Calculated properties

Within mBEEF, Cr2 Zn1 (I4/mmm) (remark: not the ground state; doubtful) is found to have an atomic volume of 12 Å3/atom.
Within r2SCAN, Mo5 W3 (Im-3m) is found to have a ΔEf of 0.0 eV per atom.
SnPbGe4 (Imm2) was studied in r2SCAN, where its longest Sn–neighbour distance in the first coordination sphere equals 2.854 Å.
Within OFR2, Co2 Pt1 Si2 (P4/mbm) is found to have a calculated energy gap of 0.0 eV.
Within r²SCAN+D3(BJ), Bi1 Sb3 Te6 (Cm) is found to have a lowest optical phonon frequency at Γ (imaginary shown as negative) of 37.26 1/cm.
Cu1 Ga1 Hg2 Te4 (Cm) was studied in PBEsol, where its polycrystalline shear modulus in the Voigt-Reuss-Hill approximation equals 17.37 GPa, its VRH-averaged elastic modulus E equals 46.14 GPa, its Poisson's ratio (Voigt–Reuss–Hill average) equals 0.328, its longitudinal acoustic velocity (polycrystalline average) equals 3.082 km s⁻¹, its transverse sound velocity vt of the polycrystalline aggregate equals 1.560 km s⁻¹ and its θD^el equals 166.8 K.
Al1 In1 La2 Mg4 O2 (I4/mmm) was studied in HSE06, where its DOS near EF (about ±0.2 eV) equals 0.159 states/eV per atom, its polycrystalline shear modulus in the Voigt-Reuss-Hill approximation equals 46.60 GPa, its VRH-averaged elastic modulus E equals 114.0 GPa, its C11 equals 149.8 GPa, its C12 equals 6.97 GPa and its C13 equals 32.68 GPa.
LaYO2BrI (Imm2) was studied in r²SCAN+D3(BJ)-ATM, where its direction-averaged hole mass mh (harmonic mean) equals 0.859 m0 and its ΔE_mix vs. P4mm Y2O2BrI and P4mm La2O2BrI equals 13.06 meV/atom.